* LaNi2Rh3 (P6/mmm): phonons alone in r2SCAN, at 300 K r2SCAN electron mean free path at room temperature, including any spin-orbit correction 3.8 nm, phonon-limited electrical resistivity at room temperature (r2SCAN, including any spin-orbit correction) 25.18 micro-ohm cm